With r²SCAN, we obtain for LaYScAlO₆ (space group P2₁) a modulus of rigidity (G) of 100 GPa and an E of 254 GPa.

Calculations on ScAl₇O₁₂ (space group R3̄) with r²SCAN yield a modulus of rigidity (G) of 143 GPa and an E of 359 GPa.

Calculations on KC9 (space group P-62m) with r²SCAN yield a modulus of rigidity (G) of 72 GPa and an E of 174 GPa.

With r²SCAN, we obtain for Sr₂BeSi₂O₇ (space group P4₂/mnm) a modulus of rigidity (G) of 53 GPa and an E of 137 GPa.

Calculations on Ti₂Cr₃Ge (space group P6₃/mmc) with r²SCAN yield a modulus of rigidity (G) of 73 GPa and an E of 182 GPa.

With r²SCAN, we obtain for CoN (space group F4̄3m) a modulus of rigidity (G) of 56 GPa and an E of 152 GPa.

Calculations on Ti₂AlN (space group R3̄m) with r²SCAN yield a modulus of rigidity (G) of 109 GPa and an E of 268 GPa. Experimentally, Ti2AlN (211 MAX phase, P63/mmc) has a shear modulus of 120 GPa and a Young's modulus of 277 GPa.

With r2SCAN+rVV10, we obtain for Ti₃N₂ (space group Immm) a modulus of rigidity (G) of 135 GPa and an E of 337 GPa.

Calculations on YCuIn (space group P-62m) with r²SCAN yield a modulus of rigidity (G) of 45 GPa and an E of 114 GPa.

Calculations on IrPtBe₄ (space group F222) with r²SCAN yield a modulus of rigidity (G) of 99 GPa and an E of 256 GPa.